At the r2SCAN meta-GGA level, an arsenic atom occupying an aluminum lattice site (AsAl) in D0c Pt₃Al (sublattice concentration 1/8) shows a N(E) within ~0.4 eV of EF of 0.459 states/eV per atom.
At the r2SCAN meta-GGA level, Ag substituting for Ir (site 2 of 3) in La2Ir4NiGe3 [P-4m2] (1 in 12) shows a N(E) within ~0.4 eV of EF of 0.648 states/eV per atom.
According to HSE06 hybrid DFT, orthorhombic CaPd₃Bi [Imma] has a N(E) within ~0.4 eV of EF of 0.301 states/eV per atom.
At the DFT (PBEsol) level, ZrIn6 [Fm-3m] shows a N(E) within ~0.4 eV of EF of 0.541 states/eV per atom.
At the vdW-DF-cx level, orthorhombic CoAuIn [Imma] shows a N(E) within ~0.4 eV of EF of 0.926 states/eV per atom, a spin polarization around the Fermi energy of -56.95 % and a largest atomic spin magnetic moment of 0.961 Bohr magnetons.
According to r2SCAN meta-GGA, a neutral iron antisite on the palladium site (FePd) in cubic Fe₂Pd [Fd-3m] (24-atom supercell) has a N(E) within ~0.4 eV of EF of 0.603 states/eV per atom, a spin polarization around the Fermi energy of -55.21 %, a net magnetic moment of the simulation cell (spin only) of 49.89 Bohr magnetons and a largest atomic spin magnetic moment of 3.122 Bohr magnetons.
According to r2SCAN+D3(BJ), P substituting for Se (site 1 of 4) in TaMoS2Se2 [P3m1] (1 in 12) has a N(E) within ~0.4 eV of EF of 0.452 states/eV per atom.
At the DFT (PBEsol) level, a neutral tellurium monovacancy (VTe) (3-fold site) in rhombohedral Zr₄InTe₈ [R-3m] (26-atom supercell) shows a N(E) within ~0.4 eV of EF of 0.500 states/eV per atom.
At the TM level, a neutral nickel antisite on the germanium site (NiGe) in hexagonal Ni₃Ge [P6₃/mmc] (24-atom supercell) shows a N(E) within ~0.4 eV of EF of 1.186 states/eV per atom, a spin polarization around the Fermi energy of -14.16 % and a largest atomic spin magnetic moment of 0.522 Bohr magnetons.
At the HSE06+D3(BJ) level, 1T-zirconium ditelluride [P-3m1] shows a N(E) within ~0.4 eV of EF of 0.164 states/eV per atom.
At the DFT (PBEsol) level, Fe3N2 [Pnma] shows a N(E) within ~0.4 eV of EF of 0.840 states/eV per atom, a spin polarization around the Fermi energy of -20.50 %, a Voigt–Reuss–Hill shear modulus of 111.7 GPa, an E_VRH of 292.6 GPa, a largest atomic spin magnetic moment of 1.901 Bohr magnetons and a Poisson's ratio (Hill) of 0.309.
According to HSE06 hybrid DFT, an indium atom occupying a titanium lattice site (InTi) in MAX-phase Ti₂GaC (sublattice concentration 1/16) has a N(E) within ~0.4 eV of EF of 0.258 states/eV per atom.
At the DFT (PBEsol) level, a neutral thallium monovacancy (VTl) (next to 5 K, 1 Na and 6 Tl) in rhombohedral K₈Na₃Tl₁₃ [R-3m] (24-atom supercell) (remark: doubtful: the average over energy may be far from the value at the Fermi level itself, and can even change the other way) shows a N(E) within ~0.4 eV of EF of 0.421 states/eV per atom.
According to TM, a neutral Ti vacancy in Ti2Mo8Ge3Si3 [P1] (32-atom cell) has a N(E) within ~0.4 eV of EF of 0.581 states/eV per atom.
According to r2SCAN+D3(BJ)-ATM, Y substituting for La in LaScZn2 [P4/mmm] (1 in 8) has a N(E) within ~0.4 eV of EF of 0.838 states/eV per atom.
At the optB88-vdW level, tetragonal Sr₂Pd₃CuZn₄ [P-4m2] shows a N(E) within ~0.4 eV of EF of 0.369 states/eV per atom.